Calculated properties

Within DFT-r2SCAN, tetragonal Sc-Nb-Ga compound ScNb2Ga4 (I4/mmm, #139) is found to have an ε″ (interband, 0.5 eV) of 33, an ε″ (interband, 0.75 eV) of 34, an ε″ (interband, 1 eV) of 33, an ε″ (interband, 1.25 eV) of 27, an ε″ (interband, 1.5 eV) of 21 and an ε″ (interband, 2 eV) of 14.
NbPSe (Immm) was studied in DFT-r2SCAN, where its G equals 80.1 GPa, its modulus of elasticity equals 200 GPa, its transverse contraction ratio equals 0.25, its calculated density equals 6.38 g/cm³, its B equals 132 GPa and its universal anisotropy equals 0.18.
tetragonal Y-Ir-Sn compound YIrSn3 (I4mm, #107) was studied in DFT-r2SCAN, where its free-carrier plasma frequency equals 3.13 eV, its Fermi velocity vF (rms) equals 5.84 ×10⁵ m/s, its ρ0λ product equals 30.7 ×10⁻¹⁶ Ω m², its minimum unscreened plasma frequency equals 3.07 eV, its ωp,max equals 3.26 eV and its resistivity scaling figure of merit ρλ for the best axis equals 25.6 ×10⁻¹⁶ Ω m².
cubic calcium boride (CaB6) (Pm-3m, #221) was studied in DFT-r2SCAN, where its reflectance (λ = 450 nm) equals 36 %, its reflectance (λ = 550 nm) equals 30 %, its reflectance (λ = 633 nm) equals 28 % and its reflectance (λ = 650 nm) equals 27 %.